At the rev-vdW-DF2 level, the band of the Si-Si stretch of SiH3 bonded to Si (mixed with the motion of the slab's own bonds; one mode per cell) at the reacting site after the step SiH3CH3(g) → SiH3* + CH3* (at two bonded surface atoms (bare Si and bare Si)) on otherwise H-covered Si(110) (1.3 nm² cell) (remark: the product may have lower forms; less sure, as it couples to atoms that were held) shows a harmonic vibrational wavenumber ν̃ of 438 1/cm.